DFT results

Compound  Case  Theory  Remark  Result
α-cristobalite SiO2(101) with 4.9 single silanols per nm²  band of the Si-O stretch of O bonded to Mo and Si (mixed with the bend of OH bonded to Si; one mode per cell) at the reacting site before the step O-Mo(NMe2)3* → O-MoH(NMe2)2* + MeN=CH2 (earlier: Mo(NMe2)4 binds at O-H and loses NMe2 as HNMe2), 1.6 nm² cell  r2SCAN+rVV10  not checked against measurements  per-cell infrared absorption intensity for light polarized normal to the surface 310 km/mol
β-Si3N4(0001) with 6.0 NH2 and 6.0 NH per nm²  band of the Si-N stretch of NH2 bonded to Hf and Si (the higher in wavenumber of 2 such; one mode per cell) at the reacting site before the step N-HfCl2(NH2)* + NH3 → N-HfCl(NH2)2* + HCl (earlier: HfCl4 binds at N-H and loses Cl as HCl, then NH3 replaces the grafted group's Cl with NH2, releasing HCl), 1.5 nm² cell  rev-vdW-DF2  not checked against measurements  per-cell infrared absorption intensity for light polarized normal to the surface 94 km/mol
adsorbate-free Ir(111)  band of the scissor of SiH2 bonded to three Ir (one mode per cell) at the reacting site before the step SiH3* → SiH2* + H* (earlier: SiH4 dissociates at its bond to H), supercell cross-section 1.0 nm²  r2SCAN+rVV10  not checked against measurements; one H had left the Si atom beforehand, which the equation doesn't show  per-cell infrared absorption intensity for light polarized normal to the surface 49 km/mol
HfO2(-111) (monoclinic, clean surface)  band of the umbrella of CH3 bonded to Si (3 modes per cell) at the reacting site after the step SiMe3Cl → SiMe3* + Cl*, supercell cross-section 1.3 nm²  PBEsol  not checked against measurements; the product may have lower forms; rough, from few k-points  IIR per cell (in-plane, x + y) 100 km/mol
adsorbate-free Ru(0001)  band of the C-H stretch of CH bonded to two C and Ru (4 modes per cell) at the reacting site after the step C5H5* → C5H4* + H* (earlier: Cp is adsorbed alone), supercell cross-section 1.0 nm²  r2SCAN+rVV10  not checked against measurements; the product may have lower forms  per-cell infrared absorption intensity for light polarized normal to the surface 0.3 km/mol
adsorbate-free Al(111)  band of the C-H stretch of CH3 bonded to N (mixed with the antisymmetric C-H stretch of CH3 bonded to N; the higher in wavenumber of 2 such; 2 modes per cell) at the reacting site after the step SiMe3(NMe2) → SiMe3* + NMe2*, supercell cross-section 1.1 nm²  r2SCAN+rVV10  not checked against measurements; the product may have lower forms  per-cell infrared absorption intensity for light polarized normal to the surface 31 km/mol
Ge(111), with one H on each top Ge atom  band of the antisymmetric Si-C stretch of CH3 bonded to Si (mixed with the rock of CH3 bonded to Si; 2 modes per cell) at the reacting site after the step Ge-H* + SiMe3(NMe2) → Ge-SiMe3* + HNMe2, 1.2 nm² cell  PBEsol  not checked against measurements; the product may have lower forms  per-cell infrared absorption intensity for light polarized normal to the surface 0.0 km/mol
amorphous InGaZnO4 with 6.9 OH per nm²  band of the O-H stretch of OH bonded to Ga and Zn (one mode per cell) at the reacting site after the step O-H* + O-AlCl2* → (O)2AlCl* + HCl (earlier: AlCl3 monomer binds at O-H and loses Cl as HCl), 1.2 nm² cell  PBEsol  not checked against measurements; one small patch, and a learned potential made the glass; other bonds also changed, which the equation doesn't show; the product may have lower forms; rough, from few k-points  IIR per cell (in-plane, x + y) 140 km/mol
adsorbate-free GaAs(110)  band of the symmetric C-H stretch of CH3 bonded to Si (3 modes per cell) at the reacting site after the step SiMe3(NMe2) → SiMe3* + NMe2*, supercell cross-section 1.4 nm²  PBEsol  not checked against measurements; the product may have lower forms  per-cell infrared absorption intensity for light polarized normal to the surface 2.6 km/mol
otherwise H-terminated Si(111)  band of the wag of SiH2 bonded to Cl and Si (one mode per cell) at the reacting site after the step SiH2Cl2(g) → SiH2Cl* + Cl* (at two neighbouring top atoms (bare Si and bare Si)), supercell cross-section 1.2 nm²  PBEsol  not checked against measurements; the product may have lower forms; rough, from few k-points  IIR per cell (in-plane, x + y) 18 km/mol
adsorbate-free W(110)  band of the rock of CH2 bonded to C and Ru (mixed with the rock of CH3 bonded to C; C-C stretch of CH3 bonded to C; the higher in wavenumber of 2 such; one mode per cell) at the reacting site after the step Ru(dmbd)(CO)3 → Ru(dmbd)(CO)2* + CO* (dmbd = 2,3-dimethylbutadiene), supercell cross-section 1.1 nm²  PBEsol  not checked against measurements; the product may have lower forms  per-cell infrared absorption intensity for light polarized normal to the surface 0.3 km/mol
bare Mo(110)  band of the antisymmetric W-C stretch of C bonded to O and W (one mode per cell) at the reacting site after the step W(CO)6 → W(CO)5* + CO*, 1.1 nm² cell  PBEsol  not checked against measurements; the product may have lower forms  per-cell infrared absorption intensity for light polarized normal to the surface 0.6 km/mol
OH-terminated monoclinic ZrO2(001) (7.5 bridging OH nm⁻²)  band of the bend of OH bonded to Hf and two Zr (mixed with the bend of OH bonded to two Zr; the higher in wavenumber of 2 such; one mode per cell) at the reacting site after the step O-H* + HfCl4 → O-HfCl3* + HCl, supercell cross-section 1.1 nm²  PBEsol  not checked against measurements; the product may have lower forms  per-cell infrared absorption intensity for light polarized normal to the surface 40 km/mol
hydroxylated α-Al2O3(0001) with a bridging OH density of 15.3 nm⁻²  band of the bend of OH bonded to two Al (mixed with the bend of OH bonded to two Al and Hf; the 2nd highest in wavenumber of 3 such; 5 modes per cell) at the reacting site before the step O-H* + (O)2HfCl2* → (O)3HfCl* + HCl (earlier: HfCl4 binds at O-H and loses Cl as HCl, then the grafted group loses Cl as HCl to another O-H), supercell cross-section 1.4 nm²  rev-vdW-DF2  not checked against measurements  per-cell infrared absorption intensity for light polarized normal to the surface 190 km/mol
H-passivated diamond(111) with a single H on each top-layer C  band of the torsion of CH3 bonded to N (the higher in wavenumber of 2 such; 3 modes per cell) at the reacting site after the step C-H* + Hf(NMe2)4 → C-Hf(NMe2)3* + HNMe2, supercell cross-section 0.9 nm²  PBEsol  not checked against measurements; the product may have lower forms  per-cell infrared absorption intensity for light polarized normal to the surface 7.2 km/mol
(0001) face of 4H-SiC with each surface silicon capped by a single OH group  band of the bend of OH bonded to Si (the higher in wavenumber of 2 such; one mode per cell) at the reacting site before the step O-H* + HfCl4 → O-HfCl3* + HCl, supercell cross-section 1.0 nm²  r2SCAN+rVV10  not checked against measurements; an idealized termination  per-cell infrared absorption intensity for light polarized normal to the surface 370 km/mol
adsorbate-free Cu(110)  band of the symmetric C-H stretch of CH3 bonded to N (2 modes per cell) at the reacting site after the step SiMe3(NMe2) → SiMe3* + NMe2*, supercell cross-section 1.1 nm²  r2SCAN+rVV10  not checked against measurements; the product may have lower forms  per-cell infrared absorption intensity for light polarized normal to the surface 22 km/mol
hydroxylated hexagonal La2O3(0001) with 10.0 × 10¹⁴ OH per cm²  band of the bend of OH bonded to Hf and two La (the highest in wavenumber of 4 such; one mode per cell) at the reacting site after the step O-HfCl3* + H2O → O-HfCl2(OH)* + HCl (earlier: HfCl4 binds at O-H and loses Cl as HCl), supercell cross-section 1.2 nm²  PBEsol  not checked against measurements; one of several forms of this termination; the product may have lower forms; rough, from few k-points  IIR per cell (in-plane, x + y) 220 km/mol